Calculated properties

When a (001) slab of double perovskite Ca2MnWO6 (outermost layer half a plane of Ca, subsurface O, O, O, MnW, O, O, O, 2 Ca and O) is calculated with r2SCAN+U, the moment within spheres of topmost atoms (Mn) is 4.02 μB.

When a Sr-site vacancy (V_Sr) in SrMgP3O2N5 (P2_1/c) is calculated with r2SCAN with HSE06 band edges, the transition level above valence band (-1/-2) is 1.55 eV and the transition level below conduction band (-1/-2) is 4.07 eV.

We ran r2SCAN with HSE06 band edges on a Sn-site vacancy (V_Sn) in Ca2TiSnSi2O10 (P-1) and found that its transition level above valence band (-3/-4) is 2.59 eV and its transition level below conduction band (-3/-4) is 2.46 eV.

When 2H-zinc(II) selenide is calculated with r2SCAN with HSE06 band edges, the p type limit above valence band is -0.60 eV and the n type limit below conduction band is -0.08 eV.